Calculated properties

Within r2SCAN, intermetallic Y₃Ru₂Pd (space group P4/mmm, tetragonal) is found to have a plasma frequency ωp of 4.56 eV, a root-mean-square Fermi velocity of 6.38 ×10⁵ m/s, a resistivity–mean free path product (ρλ) of 16.2 ×10⁻¹⁶ Ω m², a lowest Drude plasma frequency of 4.21 eV, a maximum Drude plasma frequency of 5.19 eV and a ρ × λ (best axis) of 13.8 ×10⁻¹⁶ Ω m².
Within r2SCAN, the neodymium iridium silicide NdIrSi (space group P2₁3, cubic) is found to have a plasma frequency ωp of 2.65 eV, a root-mean-square Fermi velocity of 4.62 ×10⁵ m/s and a resistivity–mean free path product (ρλ) of 32.9 ×10⁻¹⁶ Ω m².
Within r2SCAN, intermetallic Zr₃Ni₂AuAl₃ (space group P6̄2m, hexagonal) is found to have a plasma frequency ωp of 2.63 eV, a root-mean-square Fermi velocity of 3.07 ×10⁵ m/s, a resistivity–mean free path product (ρλ) of 23.3 ×10⁻¹⁶ Ω m², a lowest Drude plasma frequency of 2.07 eV, a maximum Drude plasma frequency of 3.48 eV and a ρ × λ (best axis) of 12.2 ×10⁻¹⁶ Ω m².
Within r2SCAN, intermetallic Y₃Cu₄Ga₂ (space group C2/m, monoclinic) is found to have a plasma frequency ωp of 3.84 eV, a root-mean-square Fermi velocity of 3.94 ×10⁵ m/s, a resistivity–mean free path product (ρλ) of 14.6 ×10⁻¹⁶ Ω m², a lowest Drude plasma frequency of 3.19 eV, a maximum Drude plasma frequency of 4.64 eV and a ρ × λ (best axis) of 10.7 ×10⁻¹⁶ Ω m².
Within r2SCAN, intermetallic La₅Sn₃ (space group P6₃/mcm, hexagonal) is found to have a plasma frequency ωp of 1.62 eV, a root-mean-square Fermi velocity of 2.52 ×10⁵ m/s, a resistivity–mean free path product (ρλ) of 51.0 ×10⁻¹⁶ Ω m², a lowest Drude plasma frequency of 1.04 eV, a maximum Drude plasma frequency of 2.38 eV and a ρ × λ (best axis) of 24.3 ×10⁻¹⁶ Ω m².
intermetallic PtAgAu (space group P3m1, trigonal) was studied in r2SCAN, where its plasma frequency ωp equals 6.98 eV, its root-mean-square Fermi velocity equals 9.13 ×10⁵ m/s, its resistivity–mean free path product (ρλ) equals 9.50 ×10⁻¹⁶ Ω m², its lowest Drude plasma frequency equals 5.72 eV, its maximum Drude plasma frequency equals 7.53 eV and its ρ × λ (best axis) equals 7.99 ×10⁻¹⁶ Ω m².
Within r²SCAN+rVV10, Sr₂BiGeSe₅ (space group Cmc2₁, orthorhombic) is found to have a plasma frequency ωp of 2.18 eV, a root-mean-square Fermi velocity of 10.5 ×10⁵ m/s, a resistivity–mean free path product (ρλ) of 109 ×10⁻¹⁶ Ω m², a lowest Drude plasma frequency of 0.17 eV, a maximum Drude plasma frequency of 3.75 eV and a ρ × λ (best axis) of 36.6 ×10⁻¹⁶ Ω m².
Ag₂PO₄ (space group P2₁/m, monoclinic) was studied in r2SCAN, where its plasma frequency ωp equals 0.96 eV, its root-mean-square Fermi velocity equals 1.49 ×10⁵ m/s, its resistivity–mean free path product (ρλ) equals 89.9 ×10⁻¹⁶ Ω m², its lowest Drude plasma frequency equals 0.82 eV, its maximum Drude plasma frequency equals 1.06 eV and its ρ × λ (best axis) equals 79.3 ×10⁻¹⁶ Ω m².
intermetallic Mg₃IrAg₂In₃ (space group P6̄2m, hexagonal) was studied in r2SCAN, where its plasma frequency ωp equals 4.59 eV, its root-mean-square Fermi velocity equals 7.15 ×10⁵ m/s, its resistivity–mean free path product (ρλ) equals 19.4 ×10⁻¹⁶ Ω m², its lowest Drude plasma frequency equals 3.78 eV, its maximum Drude plasma frequency equals 4.95 eV and its ρ × λ (best axis) equals 17.2 ×10⁻¹⁶ Ω m².
Within r2SCAN, La3NiGa8Al2 (space group Pmmm) is found to have a plasma frequency ωp of 3.23 eV, a root-mean-square Fermi velocity of 5.56 ×10⁵ m/s, a resistivity–mean free path product (ρλ) of 27.2 ×10⁻¹⁶ Ω m², a lowest Drude plasma frequency of 1.92 eV, a maximum Drude plasma frequency of 3.74 eV and a ρ × λ (best axis) of 20.0 ×10⁻¹⁶ Ω m².
intermetallic Ba₆AuZn₅ (space group Cmmm, orthorhombic) was studied in r2SCAN, where its plasma frequency ωp equals 3.80 eV, its root-mean-square Fermi velocity equals 4.86 ×10⁵ m/s, its resistivity–mean free path product (ρλ) equals 17.7 ×10⁻¹⁶ Ω m², its lowest Drude plasma frequency equals 3.66 eV, its maximum Drude plasma frequency equals 4.01 eV and its ρ × λ (best axis) equals 15.4 ×10⁻¹⁶ Ω m².
Within r2SCAN, intermetallic Pd₄Au₅Zn (space group P4/mmm, tetragonal) is found to have a plasma frequency ωp of 5.93 eV, a root-mean-square Fermi velocity of 7.27 ×10⁵ m/s, a resistivity–mean free path product (ρλ) of 11.4 ×10⁻¹⁶ Ω m², a lowest Drude plasma frequency of 5.64 eV, a maximum Drude plasma frequency of 6.08 eV and a ρ × λ (best axis) of 10.2 ×10⁻¹⁶ Ω m².
CsCu2PtCl8 (space group R-3) was studied in r²SCAN+U+rVV10, where its plasma frequency ωp equals 0.35 eV, its root-mean-square Fermi velocity equals 0.55 ×10⁵ m/s, its resistivity–mean free path product (ρλ) equals 236 ×10⁻¹⁶ Ω m², its lowest Drude plasma frequency equals 0.24 eV, its maximum Drude plasma frequency equals 0.39 eV and its ρ × λ (best axis) equals 194 ×10⁻¹⁶ Ω m².
Pd5InBi (space group P4/mmm) was studied in r2SCAN, where its plasma frequency ωp equals 3.76 eV, its root-mean-square Fermi velocity equals 7.03 ×10⁵ m/s, its resistivity–mean free path product (ρλ) equals 26.9 ×10⁻¹⁶ Ω m², its lowest Drude plasma frequency equals 3.34 eV, its maximum Drude plasma frequency equals 4.47 eV and its ρ × λ (best axis) equals 19.8 ×10⁻¹⁶ Ω m².
Within r2SCAN, MgTa2Ir2 (space group P4/mbm) is found to have a plasma frequency ωp of 3.37 eV, a root-mean-square Fermi velocity of 3.57 ×10⁵ m/s, a resistivity–mean free path product (ρλ) of 17.4 ×10⁻¹⁶ Ω m², a lowest Drude plasma frequency of 3.24 eV, a maximum Drude plasma frequency of 3.64 eV and a ρ × λ (best axis) of 13.4 ×10⁻¹⁶ Ω m².
Within r2SCAN, RhInGa3 (space group P1) is found to have a plasma frequency ωp of 3.93 eV, a root-mean-square Fermi velocity of 6.26 ×10⁵ m/s, a resistivity–mean free path product (ρλ) of 20.9 ×10⁻¹⁶ Ω m², a lowest Drude plasma frequency of 2.72 eV, a maximum Drude plasma frequency of 4.93 eV and a ρ × λ (best axis) of 14.5 ×10⁻¹⁶ Ω m².